{"formula": "W2Mo2Ru3Pt", "sg": "Cmm2, orthorhombic", "xc": "PET-OMat-S (machine-learned potential)", "lowest zone-center optical phonon frequency (negative if imaginary) [cm^-1]": -25.85}
{"formula": "alpha-trisilicon tetranitride", "case": "+1.5% biaxial strain in the (11-20) plane", "xc": "PBEsol", "lowest zone-center optical phonon frequency (negative if imaginary) [cm^-1]": 194.5, "mean high-frequency relative permittivity": 4.364, "mean long-wavelength refractive index": 2.089, "observed": "unstrained Si3N4 (phase not stated): electronic permittivity 4; unstrained Si3N4 (α, P31c): refractive index 2.1 (single crystal)"}
{"formula": "Sb3S2", "sg": "I4/mmm, tetragonal", "xc": "rVV10", "lowest zone-center optical phonon frequency (negative if imaginary) [cm^-1]": -96.87}
{"formula": "Rh3Ru", "sg": "Pm-3m, cubic", "case": "on the lattice of Rh3Co", "xc": "r2SCAN", "lowest zone-center optical phonon frequency (negative if imaginary) [cm^-1]": 186.3}